Calculated properties

Crystal  System  Method  Remark  Ni-O distance in the transition state (breaking bond) [Å]  Magnitude of the transition state's imaginary frequency (rigid slab) [cm-1]  Net Bader charge on the adsorbate in the transition state [e]  Zero-point correction to the forward barrier [eV]
reaction NiCp(NO)* → Ni(Cp)* + NO* on Ni-terminated δ-Ni2Si(100) (axes b < a < c) precovered with 2.9 N(CH3)2 per nm²  periodic surface cell of 1.05 square nanometres  rev-vdW-DF2  the barrier may be too high, as the path starts above the reactants' lowest state; the layer rearranges into a higher form than its reference, and a lower one may exist  2.29  70  -1.41  -0.04